Simulation summary

monoclinic GaAlO₃ (100), film thickness 11.7 Å
functional: GGA-PBEsol
surface energy: 0.77 J/m^2

MoRuAl₄ (100) (Cmmm), film thickness 9.1 Å
functional: vdW-DF-cx
calculated Eg: 0.00 eV

Ga2AlAs3 (Pm), Te substituting for As (site 5 of 6), 1 in 12
functional: GGA-PBE
lattice parameter a: 7.143 Å
b-axis length: 4.130 Å
length of lattice vector c: 10.05 Å
average nearest-neighbor distance at the 4-coordinate dopant site: 2.724 Å
per-atom volume change ΔV/V0: 3.621 %

In₃AlGa₂P₅As (P1)
functional: GGA-PBE
harmonic mean of the directional hole effective masses: 0.158 m₀
mixing energy relative to In₃Ga₃P₅As and In₃Al₃P₅As in the Cm structure: 0.766 meV per atom